Calculated properties

formula & case & functional & remark & mean Bader charge of Si [e] & mean Bader charge of Zr [e] & mean Bader charge of O [e] \\
\hline
Si-alloyed polar Pca2₁ ZrO$_2$ with Si on 6.25% of cation sites & epitaxial constraint: polar phase (111), biaxial strain -2%, orientation of lowest energy for this phase, 1 SQS, Zr$_{30}$Si$_2$O$_{64}$ & r²SCAN+rVV10 & the best-oriented polar phase is strongly distorted & 3.31 & 2.69 & -1.36 \\